Computed values

Within DFT-PBEsol, Hf incorporated on the Zr sublattice (next to 2 C and 4 N) in Zr2CN in #123 (on 1 of 16 sublattice sites) is found to have a density of states within about 0.4 eV of the Fermi level of 0.238 states/eV per atom.

an aluminium nitride(10-10) slab (slab thickness = 13.5 Å) was studied in DFT-PBEsol, where its surface energy equals 2.3 J/m2.